{"compound": "Mo2 Ti3 Zn1", "space_group": "Cmmm", "method": "WC", "computed band gap [eV]": 0.00}
{"compound": "C7 Si5 Ti2", "space_group": "R3m", "method": "B3LYP", "computed band gap [eV]": 2.25}
{"compound": "Al1 C1 La2 Sr1", "space_group": "P4/mmm", "method": "HSE06", "computed band gap [eV]": 0.00}
{"compound": "Ga1 Ge1 Mn1", "space_group": "P4/nmm", "system": "-2.4% uniaxial strain along [100]", "method": "HSE06", "computed band gap [eV]": 0.00}
{"compound": "NaSr2InI4Br2", "space_group": "P1", "method": "r²SCAN", "computed band gap [eV]": 3.57}
{"compound": "Rh3 Zn1", "space_group": "P-6m2", "method": "HSE06", "computed band gap [eV]": 0.00}
{"compound": "Hg2 S6 Se1 Zn5", "space_group": "Imm2", "method": "HSE06", "computed band gap [eV]": 1.42}
{"compound": "Hg4 S1 Se2 Te1", "space_group": "P-4m2", "method": "r2SCAN+D4", "computed band gap [eV]": 0.00}